{"formula": "interstitial H near the interface of amorphous Al2O3 on ZnO(11-20)", "case": "2.3 Å into the ZnO from interface 1, bonded to 1 O at charge +1, bonded to 2 Zn at charge -1", "xc": "HSE06 hybrid DFT", "remark": "one site in one model; a metastable level; this method missed its lab check; includes rebonding", "vertical transition level relative to the valence band maximum of ZnO, q = 0 → -1 [eV]": 3.05, "E_relax after vertical transition (0 → -1) [eV]": 1.51, "vertical transition level relative to the valence band maximum of ZnO, q = -1 → 0 [eV]": 0.42, "E_relax after vertical transition (-1 → 0) [eV]": 1.12, "offset ΔQ of the potential energy minima in the configuration coordinate diagram, 0/-1 [amu^½ Å]": 6.9}
{"formula": "bixbyite In2O3", "case": "O_{i}-Sn_{In}, charge 0, spin 1/2, on the In site with 6 O at a mean 2.19 Å, about C1 symmetry, nucleus: Sn with 7 O at 2.04 to 2.22 Å, part of the defect, 2.04 Å from the atom with the most spin", "xc": "HSE06 hybrid DFT", "remark": "this charge is never the stable one", "N↑ − N↓ in the atom's Voronoi cell [electrons]": -0.009, "s-orbital spin population in the atom's PAW sphere [electrons]": -0.007, "PAW-sphere p spin population of the atom [electrons]": -0.008, "atomic d spin population ρd (PAW sphere) [electrons]": -0.001, "f-electron spin density integrated over the atomic PAW sphere [electrons]": 0.001}
{"formula": "4H-SiC(0001) with single-bilayer steps and hydrogen passivation everywhere but the reaction site", "case": "reaction SiH3Cl(g) → SiH3* + Cl* (dissociative adsorption) at two neighbouring atoms of a step's edge (bare C and bare C), 2.62 nm² cell", "xc": "HSE06-D3(BJ)//r2SCAN+rVV10", "remark": "not checked against measurements", "adsorption energy before reaction (negative if bound) [eV]": -0.38, "reaction energy relative to the separated reactants [eV]": -2.29}
{"formula": "Ru-site Si at the commensurate RuAl(110)/TiN(111) heterointerface, Ti-terminated on the TiN side", "case": "substituting on the most compressed Ru site, one solute atom per 1.64 nm², matched at 13:21 surface cells, rotated by 11.3°, TiN strained by 1.7% and -1.2%", "xc": "r2SCAN meta-GGA", "remark": "not checked against measurements; an idealized interface, with no sites tried inside the TiN", "E_seg vs. substitutional solute in bulk RuAl (E_seg < 0: segregation favored) [eV]": 0.13}
{"formula": "MoO2I2* → MoO2I* + I* on Mo(110) precovered with 5.3 I/nm²", "case": "1.12 nm² cell", "xc": "harmonic transition-state theory on r2SCAN+rVV10//rev-vdW-DF2", "remark": "the same calculation in rev-vdW-DF2 missed its lab check on clean surfaces' barriers; the layer rearranges into a higher form than its reference, and a lower one may exist; no saddle, and the path may rise further; may be too fast, as any rise to the separated fragments isn't counted", "log10 of the forward rate constant in s⁻¹ at 200 °C": 5.7, "log10 of the forward rate constant in s⁻¹ at 300 °C": 6.9, "log10 of the forward rate constant in s⁻¹ at 400 °C": 7.7, "common logarithm of the reaction probability per surface collision from the gas phase at 300 °C, layer blocking not included": 0.0}
{"formula": "hexagonal La2O3", "case": "Hf_{La}-F_{O}, charge +2, on the O site with 6 La at 2.73 Å, atom: F with 5 La at 2.64 to 2.76 Å, 6 O at 2.96 to 3.19 Å and 1 Hf at 3.24 Å, part of the defect", "xc": "PBEsol ΔSCF on r2SCAN geometries", "remark": "such values missed their lab check, which had only other elements", "F 1s core-level shift with respect to F_O in the +1 charge state [eV]": -0.11}
{"formula": "tetragonal perovskite BaTiO3", "case": "Er_{Ba}", "xc": "HSE06 hybrid DFT", "remark": "the perfect host is probably unstable at 0 K; the host's gap is unsure; this method missed its lab check; 4f levels left out", "ε(1+/0) − Ev [eV]": 3.34, "Ec − ε(1+/0) [eV]": 0.01}
{"formula": "amorphous In-Ga-Zn oxide (In:Ga:Zn = 3:2:1)", "case": "O atom (neighbours In at 2.02 Å (which has 5 O), In at 2.06 Å (5 O), In at 2.10 Å (6 O)), defect-free, quenched sample 7, 1 eV broadening, energy scale calibrated to ZnO's measured peak", "xc": "LAK with a full core hole on r2SCAN geometries", "remark": "such values missed their lab check; a learned potential made the glass", "oxygen K-edge photoabsorption onset (defined by σ reaching 0.25 Mb) [eV]": 531.41, "O K-edge XAS centroid (528–548 eV) [eV]": 538.36, "energy of the 1st of 3 peaks in the oxygen K-edge X-ray absorption spectrum [eV]": 533.1, "absorption peak position E_peak at the O K edge (peak 2 of 3) [eV]": 536.0, "O K-edge absorption peak energy (3rd of 3 peaks) [eV]": 544.3}
{"formula": "amorphous multicomponent oxide with In, Ga and Zn cations in a mole ratio of 1:4:1", "case": "In atom (bonded to 5 O; 3.10 Å from the defect) at interstitial H (charge -1; as a hydroxyl; nearest metals Ga at 2.4 Å, Ga at 2.5 Å, Ga at 2.6 Å, Ga at 3.0 Å and In at 3.1 Å)", "xc": "LAK on r2SCAN geometries", "remark": "such values missed their lab check, which had only other elements; a learned potential made the glass; metals trap two of the electrons, and in HSE06 such forms are almost never as stable as charge +1; the sign means little, as η is near 1", "C_Q (e²qQ/h) of ¹¹⁵In [MHz]": -129}
{"formula": "gaseous AsH2Br", "case": "name: bromoarsine", "xc": "G0W0@ωB97X-D3(BJ)//ωB97X-D3(BJ)", "ionisation energy of occupied level 1, counted from the highest, degenerate levels grouped [eV]": 10.0, "ionisation energy of occupied level 2, counted from the highest, degenerate levels grouped [eV]": 10.7, "ionisation energy of occupied level 3, counted from the highest, degenerate levels grouped [eV]": 11.7, "ionisation energy of occupied level 4, counted from the highest, degenerate levels grouped [eV]": 13.1, "ionisation energy of occupied level 5, counted from the highest, degenerate levels grouped [eV]": 13.8}
{"formula": "amorphous indium gallium oxide with an atomic In:Ga ratio of 1:2", "case": "Ga atom (bonded to 4 O; 2.82 Å from the defect) at interstitial H (charge -1; as H on metal; nearest metals Ga at 1.6 Å, In at 2.5 Å, Ga at 2.7 Å, Ga at 2.8 Å and In at 3.5 Å)", "xc": "HSE06 on r2SCAN geometries", "remark": "such values missed their lab check; a learned potential made the glass; usually not the lowest form at this charge; includes a lasting rearrangement of the glass", "⁷¹Ga quadrupolar coupling constant C_Q [MHz]": -15.2}
{"formula": "the reaction Sc(MeCp)2* → Sc(cyclo[C(CH2)CHCHCHCH])(MeCp)* + H* on Sc/Si-terminated ScSi(010) (axes c < a < b)", "xc": "optB88-vdW//rev-vdW-DF2", "remark": "this method puts whole depositions too far uphill", "ΔE_rxn (species adsorbed separately) [eV]": -0.06}